- Al2B5N7 (space group #8): rVV10 a-axis lattice constant 4.455 Å, cell parameter along the b axis 18.47 Å, lattice constant c 3.200 Å
- Ti-V-Cr-Mn compound TiVCrMn (space group #216), (110) slab, 8.2 Å thick film: PBEsol surface formation energy 2.92 J/m2
- Ta2Nb2Cr3 (space group P3m1): HSE06 electronic density of states near the Fermi level (within about 0.4 eV) 0.579 states/eV per atom, energy relative to the composition-weighted average of Ta4Cr3 and Nb4Cr3 in their P6/mmm forms 0.261 meV atom⁻¹
- BaSiSe3 (space group #12), (001) slab, 5.3 Å thick film: HSE06 surface formation energy 0.11 J/m2
- BaMgSi (barium magnesium silicide) (space group #62): HSE06 theoretical largest energy gap near the Fermi level 0.387 eV, theoretical energy of the lowest unoccupied state relative to the highest occupied state 0.387 eV
- Ti-Nb-Ni-Ag compound Ti5NbNi6Ag3 (space group #8), distant dopant pair: PBEsol electronic density of states near the Fermi level (within about 0.4 eV) 0.865 states/eV per atom, defect pairing energy (negative when pairing is favourable) 0.004 eV
- LuCuZnAs2 (lutetium copper zinc arsenide) (space group #156): PBEsol electronic density of states near the Fermi level (within about 0.2 eV) 0.077 states/eV per atom
- RbUCuS3 (rubidium uranium copper sulfide) (space group #63), point defect Pb_Cu, 1 in every 6 substituted: r2SCAN electronic density of states near the Fermi level (within about 0.4 eV) 0.257 states/eV per atom, spin polarization near the Fermi level 99.59 %, net spin magnetization integrated over the cell 13 μ_B, largest single-site spin moment (m_max) 2.079 μ_B
- Mo-Sn compound MoSn5 (space group #140), (100) slab, 3.6 Å thick film: PET-OMat-S (machine-learned potential) surface formation energy 0.71 J/m2
- Cr23C6-type Fe23B6 (space group Fm-3m): LDA (remark: doubtful: it includes the strain energy of another functional's geometry) E_f -0.21 eV/atom
- VMo2B2 (vanadium molybdenum boride) (space group #127), (101) slab, 9.6 Å thick film: LDA (remark: doubtful: it includes the strain energy of another functional's geometry) surface formation energy 4.07 J/m2
- BaIrO3 (barium iridium oxide) (space group #15), point defect K_Ba (10-fold site), 1 in every 6 substituted: r2SCAN electronic density of states near the Fermi level (within about 0.4 eV) 0.618 states/eV per atom